Simulation summary

With HISS+SOC, we obtain for the (001) face of tetragonal ScAgTe2 [P-421m] (d_slab = 9.1 Å) (remark: doubtful: it includes the strain energy of another functional's geometry) a surface energy γ of 0.33 J/m^2. With MACE-MPA-0 (machine-learned potential), we obtain for the (100) surface of BaCaPt [P4/nmm] (11.8 Å film) a surface energy γ of 0.35 J/m^2. Calculations on the (100) face of orthorhombic CsNaPtAs2 [Cmcm] (d_slab = 10.2 Å) with r²SCAN yield an E_vac − E_VBM of 1.91 eV. With r²SCAN, we obtain for a neutral Mo vacancy (next to 5 S and 1 Te) in a sheet of Mo4S5Se2Te (36-atom cell) (remark: doubtful) a WF of 5.14 eV. Calculations on the (100) face of tetragonal CaRhGeSi2 [I4mm] (d_slab = 6.2 Å) with r²SCAN yield a surface energy γ of 1.01 J/m^2. With DFT-LDA, we obtain for the (100) face of monoclinic TlFeS2 [C2/m] (d_slab = 10.1 Å) (remark: not the ground state; doubtful: it includes the strain energy of another functional's geometry) a surface energy γ of 0.34 J/m^2. Calculations on tetragonal Pt2CuAl [P4/mmm] with HSE yield a N(E) within ~0.4 eV of E_F of 0.177 states/eV per atom. With PET-OMat-S (machine-learned potential), we obtain for tetragonal Ti4PdAu [P4/mmm] a G_H of 40.94 GPa, an isotropic Young's modulus in the Voigt–Reuss–Hill (VRH) scheme of 111.2 GPa, a second-order elastic constant C11 of 188.5 GPa, a second-order elastic constant C12 of 83.77 GPa, a second-order elastic constant C13 of 125.3 GPa and a second-order elastic constant C33 of 136.0 GPa. With GGA-PBEsol, we obtain for the (110) surface of VCo2Ga [Fm-3m] (8.0 Å film) a N(E) within ~0.2 eV of E_F of 0.829 states/eV per atom, a spin polarisation in the vicinity of the Fermi level of 28.44 % and a largest on-site spin moment of 0.474 μ_B. Calculations on As_{Sn} in rhombohedral ScSnO2 [R-3m] (1/7 substitution) with GGA-PBEsol yield a substitution energy E_sub of 0.75 eV. Calculations on a neutral O vacancy (site 1 of 2) in HCrO2 [Cc] (32-atom cell) with GW (G0W0 from r2SCAN) yield a calculated largest gap near E_F of 2.839 eV and a calculated gap between the highest occupied and lowest unoccupied levels of 2.839 eV. In the lab, HCrO2 (phase not stated) shows an optical gap of 3.0 eV (n-type inner layer of passive film on Cr, pH 8.5 buffer, photocurrent spectroscopy). With HSE, we obtain for neutral Hg_{Cd} (site 1 of 2) in monoclinic Cd2HgZn3Se6 [Cm] (pure-element reservoirs, 36-atom supercell) a ΔE_f of 0.92 eV.